When niobium substituting for iron in iron distannide (FeSn2) (I4/mcm) (Nb doping level: 12.5%) is calculated with PBEsol+DMFT (remark: not the ground state), the highest long-lived on-site d-electron moment in the paramagnetic (PM) phase is 1.743 μB and the largest instantaneous d-shell magnetic moment is 2.270 μB.

When a neutral vacancy on the tantalum sublattice in tantalum molybdenum silicide TaMo2Si6 (C222) (36-atom supercell) is calculated with vdW-DF3-opt2, the N(E) within ~0.4 eV of EF is 0.317 states/eV per atom.

We ran HSE06+D3 on a freestanding sheet of hafnium zirconium sulfide HfZr2S6 (R-3) (thickness of 2 layers) and found that its cleaving energy is 0.3 J/m^2.

We ran hybrid DFT (HSE06) on a neutral vacancy on the copper sublattice (site 2 of 2) in Pt-Cu-Zn compound PtCu6Zn (P4/mmm) (32-atom supercell) and found that its N(E) within ~0.4 eV of EF is 0.223 states/eV per atom.